Calculated properties

With r²SCAN+rVV10, we obtain for an O atom (in H3HfO3; bonded to H and Hf; accepting an H bond from O; one of 3 alike) of the adsorbed product of the step O-HfCl(OH)2* + H2O → O-Hf(OH)3* + HCl (earlier: HfCl4 binds at O-H and loses Cl as HCl, then H2O replaces the grafted group's Cl with OH, releasing HCl (twice)) on α-cristobalite SiO2(101) with 4.9 single silanols per nm² (coverage 0.61 per nm²) (remark: the product may have lower forms) a d(O–H) of 0.96 Å, a d(O–Hf) of 1.99 Å, a length of the hydrogen bond accepted from oxygen, measured between H and the acceptor of 1.77 Å and a perpendicular height above the outermost heavy atom of the adsorbate-free substrate of 1.4 Å.